Calculated properties

DFT-PBEsol gives CdSiF6 [R-3] an elastic stiffness coefficient c33 of 68.23 GPa, an elastic stiffness coefficient c44 of 38.61 GPa, a ν_VRH of 0.151, a polycrystalline longitudinal sound velocity of 3.567 km s⁻¹, a S-wave velocity of the polycrystalline material of 2.287 km s⁻¹ and an elastic Debye temperature θD of 321.5 K. DFT-PBEsol predicts that TiSi5C6 [No. 156] has an elastic stiffness coefficient c33 of 454.2 GPa, an elastic stiffness coefficient c44 of 54.68 GPa, a ν_VRH of 0.280, a polycrystalline longitudinal sound velocity of 10.28 km s⁻¹, a S-wave velocity of the polycrystalline material of 5.680 km s⁻¹ and an elastic Debye temperature θD of 853.3 K. DFT-HSE06 predicts that Nb3HfSi2C6 [No. 156] has an elastic stiffness coefficient c33 of 342.9 GPa, an elastic stiffness coefficient c44 of 50.72 GPa, a ν_VRH of 0.324, a polycrystalline longitudinal sound velocity of 7.004 km s⁻¹, a S-wave velocity of the polycrystalline material of 3.574 km s⁻¹ and an elastic Debye temperature θD of 506.1 K. DFT-PBEsol gives Ca3PN3 [No. 123] an elastic stiffness coefficient c33 of 183.7 GPa, an elastic stiffness coefficient c44 of 64.70 GPa, a ν_VRH of 0.214, a polycrystalline longitudinal sound velocity of 7.221 km s⁻¹, a S-wave velocity of the polycrystalline material of 4.355 km s⁻¹ and an elastic Debye temperature θD of 582.7 K. DFT-PBEsol gives Ca4PdZn intermetallic [No. 123] an elastic stiffness coefficient c33 of 43.65 GPa, an elastic stiffness coefficient c44 of 16.58 GPa, an isotropically averaged Drude plasma energy of 3.727 eV, a free-carrier plasma energy in the ab plane of 3.473 eV, a Drude ħω_p (c-axis component) of 4.189 eV and a product of resistivity and electron mean free path, averaged over directions of 20.01 10⁻¹⁶ Ω m². DFT-r2SCAN gives YZr2N3 [P-3m1] an elastic stiffness coefficient c33 of 425.0 GPa, an elastic stiffness coefficient c44 of 169.7 GPa, a ν_VRH of 0.223, a polycrystalline longitudinal sound velocity of 8.034 km s⁻¹, a S-wave velocity of the polycrystalline material of 4.798 km s⁻¹ and an elastic Debye temperature θD of 676.4 K. DFT-PBEsol predicts that MgTiTa [P4/nmm] has an elastic stiffness coefficient c33 of 87.63 GPa, an elastic stiffness coefficient c44 of 65.33 GPa, an isotropically averaged Drude plasma energy of 3.714 eV, a free-carrier plasma energy in the ab plane of 3.963 eV, a Drude ħω_p (c-axis component) of 3.158 eV and a product of resistivity and electron mean free path, averaged over directions of 12.29 10⁻¹⁶ Ω m². rev-vdW-DF2 predicts that Pt3SSe3Te2 [No. 156] has an elastic stiffness coefficient c33 of 30.09 GPa, an elastic stiffness coefficient c44 of 18.93 GPa and a ν_VRH of 0.262.